r2SCAN+rVV10 run on clean Si-Co-Si trilayer-terminated CoSi₂(111), surface Co atom (bonded to 7 Si, and to In of the adsorbate; 0.6 Å below the adsorbate-free surface's top heavy atom) beside intact adsorbed InMe3, at a coverage of 0.91/nm² (remark: at best metastable, as a reacted form is lower) finished: shortest Co-Si bond distance = 2.25 Å, maximum bond distance r_max(Co–Si) = 2.31 Å, substrate–adsorbate bond distance d(Co–In) = 2.98 Å